PbGe$_2$SiO$_8$ [C2], on the lattice of SnGe2SiO8; PBE; mean distance to the closest neighbouring atom: 1.740 angstrom; ⟨d⟩ from the Pb site to its 4 NNs: 2.097 angstrom
TaAsCl, two-dimensional crystal, +1.6% uniaxial strain along a shortest lattice vector; PBEsol (remark: doubtful: the cells may differ in a second way, such as a distortion that only some of them made, so their differences needn't come from the stated change); mean distance to the closest neighbouring atom: 2.560 angstrom; thickness d from the bottommost to the topmost atom: 3.805 angstrom; shortest bond length from As to its first coordination sphere: 2.702 angstrom; longest As–neighbour distance in the first coordination sphere: 2.713 angstrom; in-plane strain perpendicular to the loading direction: -2.625 %
GeBiSbTe4, nanosheet, uniaxial strain of +2% in the sheet plane, transverse to the shortest primitive vector; PBE; mean distance to the closest neighbouring atom: 3.007 angstrom; thickness d from the bottommost to the topmost atom: 11.15 angstrom; shortest bond length from Te to its first coordination sphere: 2.845 angstrom; longest Te–neighbour distance in the first coordination sphere: 3.328 angstrom; in-plane strain perpendicular to the loading direction: -0.466 %
CoPtNi$_2$Si$_4$ [Pm], +2% biaxial strain in the (010) plane, other dimensions held; PBE; mean distance to the closest neighbouring atom: 2.331 angstrom; shortest bond length from Co to its first coordination sphere: 2.297 angstrom; longest Co–neighbour distance in the first coordination sphere: 2.880 angstrom
Mn5O8 [C2/m], +2% biaxial strain in the (001) plane, other dimensions held; PBEsol (remark: doubtful: this method may have relaxed the cell to another structure than the given one); mean distance to the closest neighbouring atom: 1.897 angstrom; shortest bond length from Mn to its first coordination sphere: 1.873 angstrom; longest Mn–neighbour distance in the first coordination sphere: 2.127 angstrom
Ta$_2$Se$_3$S, two-dimensional crystal; PBEsol; mean distance to the closest neighbouring atom: 2.531 angstrom; thickness d from the bottommost to the topmost atom: 3.352 angstrom; unit-cell parameter a: 6.821 angstrom; ⟨d⟩ from the Ta site to its 6 NNs: 2.553 angstrom
MgCdS2 [P3m1], on the lattice of MgCdSe2; PBEsol; mean distance to the closest neighbouring atom: 2.591 angstrom; ⟨d⟩ from the S site to its 4 NNs: 2.605 angstrom
BaZrPb$_6$ [P4/mmm], on the lattice of BaZrIn6; PBEsol; mean distance to the closest neighbouring atom: 3.219 angstrom; ⟨d⟩ from the Pb site to its 12 NNs: 3.296 angstrom
TiTa$_2$W$_3$ [P2/m], +2.4% biaxial strain in the (100) plane, other dimensions held; r2SCAN; mean distance to the closest neighbouring atom: 2.789 angstrom; shortest bond length from W to its first coordination sphere: 2.780 angstrom; longest W–neighbour distance in the first coordination sphere: 3.293 angstrom
BiSbS3, sheet; PBEsol; mean distance to the closest neighbouring atom: 2.651 angstrom; thickness d from the bottommost to the topmost atom: 6.535 angstrom; unit-cell parameter a: 3.916 angstrom; b-axis length: 6.865 angstrom; mean distance between the S site and its first-shell neighbors: 2.804 angstrom
TiO$_2$ [Cc], on the lattice of GeO2; PBE; mean distance to the closest neighbouring atom: 1.811 angstrom; ⟨d⟩ from the Ti site to its 4 NNs: 1.814 angstrom
AlBN$_2$ [R3m], on the lattice of SbBN2; rev-vdW-DF2; mean distance to the closest neighbouring atom: 1.709 angstrom; ⟨d⟩ from the Al site to its 3 NNs: 1.731 angstrom